Computed values

Q: What does LDA give for Ba2LaSbO6 in R-3 (+1% biaxial strain in the (0001) plane)?
A: The theoretical band gap is 4.14 eV.

Q: What does PET-OMat-S (machine-learned potential) give for PtCo₅Al₂ in #166?
A: The elastic tensor component C44 is 46.32 GPa, the Poisson's ratio from the Hill-averaged bulk and shear moduli is 0.400, the polycrystalline longitudinal sound velocity is 5.071 km/s, the transverse sound velocity vt of the polycrystalline aggregate is 2.070 km/s and the Debye temperature from elastic constants is 303.8 K.

Q: What does PBEsol give for Nb₃TiO₈ in #10?
A: The shortest Nb–X distance (X in the first shell) is 2.007 angstrom and the maximum first-shell bond length around niobium is 2.061 angstrom.

Task: estimate the PET-MAD-S 1.6 (machine-learned potential) result for Cs2SnBr3I3 in R3m (+2% biaxial strain in the (11-20) plane).
Answer: cell volume per atom 42.2 A^3/atom

Task: estimate the r²SCAN result for PtTi in P4/mmm.
Answer: density of states within about 0.4 eV of the Fermi energy 1.080 states/eV per atom

Task: estimate the PBEsol result for rutile RuO₂.
Answer: density of states within about 0.2 eV of the Fermi energy 0.545 states/eV per atom

Q: What does PBEsol give for Sn2GeSiO8 in Cmmm (-0.5% biaxial strain in the (010) plane)?
A: The static dielectric constant κ is 13.2.

When HgS (phase not stated) is measured, the formation enthalpy is -58.16 kJ/mol (298 K).
Q: What does PET-OMat-S (machine-learned potential) give for HgS in #186?
A: The heat of formation is -0.12 eV per atom.

Task: estimate the GFN1-xTB (tight binding) result for Mo3ReS8 in Pm (remark: doubtful: it relaxed to a cell whose proportions differ from the given one's by over 8%).
Answer: density of states within about 0.4 eV of the Fermi energy 0.231 states/eV per atom

Q: What does PBEsol give for tetragonal ZrO₂ (+3.6% biaxial strain in the (001) plane, other dimensions held)?
A: The lowest optical-branch frequency at the BZ center (negative for an imaginary mode) is -61.95 1/cm.

Q: What does PBE+D3(BJ) give for Al₂SeS in #187 (+2.25% biaxial strain in the (0001) plane, other dimensions held)?
A: The average nearest-neighbor distance is 2.407 angstrom, the shortest Se–X distance (X in the first shell) is 2.450 angstrom and the maximum first-shell bond length around selenium is 2.450 angstrom.

Q: What does r2SCAN+rVV10 give for Hf2TiVO8 in Cm?
A: The net spin moment is 0.08 μB/atom.